At the DFT-r2SCAN level, MnP-type tungsten monophosphide [Pnma] (+1% (010) biaxial strain) shows a mean density of states in a window of roughly ±0.2 eV centred on EF of 0.386 states/eV per atom, a strain energy Es of 4.506 meV per atom and an average of the two in-plane principal stresses (tension taken as positive) of 4.867 GPa.

At the DFT-HSE06 level, ordered Mg0.25Zn0.75O [Pm] shows a formation enthalpy of -1.8 eV per atom.

At the DFT-HSE06 level, MgZrZn [P4/nmm] shows a formation enthalpy of -0.1 eV per atom.

According to DFT-PBEsol, Na3Ca3AsSb2 [P-62m] (remark: doubtful) has a static dielectric constant ε0 of 19.

According to mBEEF, Cs3TeO4H [P-43m] has a hole effective mass (harmonic mean over directions) of 0.859 m0.

According to HSE06+D3(BJ), HfSn3S3Se5 [P3m1] (+1% [11-20] uniaxial strain) has a calculated band gap of 1.1 eV.

According to DFT-HSE06, Ag2CdSiSe2Te2 [C2] has a calculated band gap of 1.3 eV.

According to DFT-HSE06, AgMg2AlS4 [I-42m] has a calculated band gap of 3.6 eV.